DFT results

amorphous In-Ga-Zn oxide (In:Ga:Zn = 5:1:3), In atom (bonded to 6 O; 2.76 Å from the defect) at interstitial H (charge +1; as a hydroxyl; nearest metals Zn at 2.4 Å, In at 2.6 Å, Ga at 2.6 Å, In at 2.8 Å and In at 3.1 Å) / LAK on r²SCAN geometries (remark: such values missed their lab check, which had only other elements; a learned potential made the glass) / C_Q (e²qQ/h) of ¹¹⁵In 262 MHz
planar-constrained hexagonal h-AlN with 8.33% of the cations replaced by In, wz (0001) in-plane lattice, ε∥ = +3%, 1 SQS, Al44In4N48 / HSE06 on r²SCAN+rVV10 geometries (remark: this method missed its lab check) / calculated band gap (counting any defect levels) 4.10 eV
TiHN* → TiH* + N* on TiN(100) (N/Ti-terminated) / rev-vdW-DF2 (remark: this method missed its lab check; the saddle has no imaginary mode on a rigid slab) / activation energy from the adsorbed reactant 3.19 eV
gaseous MoCl(OH)⁺, quartet, cation of: chloro(hydroxo)molybdenum / ωB97X-D3(BJ) / zero-point energy 0.393 eV
c-BN, Ga on the B site, neutral, defect concentration 1 × 10²⁰ cm⁻³ / r²SCAN + T-matrix and Boltzmann transport (remark: this method missed its lab check) / average phonon-defect scattering rate at 3 THz due to the mass difference only 0.62 ns⁻¹ / average phonon-defect scattering rate at 4 THz due to the mass difference only 2.5 ns⁻¹ / average phonon-defect scattering rate at 6 THz due to the mass difference only 29 ns⁻¹ / average phonon-defect scattering rate at 8 THz due to the mass difference only 390 ns⁻¹ / average phonon-defect scattering rate at 12 THz due to the mass difference only 110 ns⁻¹ / average phonon-defect scattering rate at 16 THz due to the mass difference only 64 ns⁻¹
an isolated pair of neutral Be and Ru atoms, lowest electronic state found, relative to the separate atoms / scalar-relativistic LDA (remark: not checked against measurements) / interatomic potential at 0.9 Å 43.56 eV / interatomic potential at 1 Å 25.24 eV / interatomic potential at 1.1 Å 14.74 eV / interatomic potential at 1.2 Å 8.031 eV / interatomic potential at 1.3 Å 3.894 eV / interatomic potential at 1.4 Å 0.848 eV
Sb in Pm-3m, r2SCAN structure / LAK (remark: without dispersion, so weakly bound layers or chains may lie too far apart; the lattice has imaginary phonons at 295 K in one or more functionals) / ρ₀λ product (constant mean free path approximation) 7.43 ×10⁻¹⁶ Ω m²
reaction Ti(N(CH3)2)4* → Ti(N(CH3)2)3* + N(CH3)2* on Al-terminated γ-TiAl(110) / RPBE//rev-vdW-DF2 (remark: this method puts whole depositions too far uphill) / energy of reaction with all species adsorbed separately -1.14 eV